| Compound | Case | Functional | Remark | ⁶⁷Zn quadrupole coupling constant (C_Q) [MHz] | η (EFG) |
|---|---|---|---|---|---|
| low-density non-crystalline InGaZnO₄ (mass density 4.75 g/cm³) | Zn atom (bonded to 4 O; 2.93 Å from the defect) at interstitial H (charge -1; as H on metal; nearest metals Zn at 1.7 Å, In at 1.8 Å, Zn at 2.9 Å, In at 3.2 Å and Ga at 3.3 Å) | r2SCAN | such values missed their lab check; a learned potential made the glass; usually not the lowest form at this charge | 32.9 | 0.64 |